- pristine ruthenium (0001) substrate, surface Ru atom (bonded to 9 Ru, and to Ti and Br of the adsorbate; level with the adsorbate-free surface's top heavy atom; one of 4 alike) beside intact adsorbed TiBr4, coverage 0.99 per nm²: RPBE ΔSCF on r2SCAN+rVV10 geometries (remark: its lab check passed, but had no case like this; partly dissociated, with a bond stretched by over 18%) EB(Ru 3d5/2) (EF = 0, calibrated to one experimental line) 279.76 eV, ruthenium 3d5/2 core-electron binding energy shift (ΔCEBE) from the same level in the substrate -0.24 eV